When the (110) facet of Ru₂ZnGe (P4/mmm, No. 123) (6.3 Å thick film) is calculated with DFT-r2SCAN, the vacuum work function is 4.71 eV. When a film with its surfaces parallel to the (100) planes of MnP (about 8 Å thick, with tellurium in place of the outermost phosphorus) is calculated with DFT-PBEsol, the vacuum work function is 4.50 eV.